The etch step (*Si)2(*SiCl)CCl + HCl(g) → (*Si)(*SiCl)CHCl + *SiCl (HCl breaking the C-Si back bond; C in place of the reacting Si atom) on Si(100)-(2×1):Cl with one Cl per dimer atom (1.18 nm² supercell) was studied in rev-vdW-DF2//r²SCAN+rVV10 (remark: not checked against measurements), where its E_ads = E(surface + reactant) − E(surface) − E(reactant) equals -0.16 eV and its ΔE (separated reactants → product) equals -0.16 eV. Within r²SCAN-D4//ωB97X-D3(BJ), the gas-phase dissociative electron attachment e⁻ + SnMeF → SnMe⁻ + F (remark: not checked against measurements) is found to have a thermochemical reaction threshold ΔE(0 K) of 4.07 eV.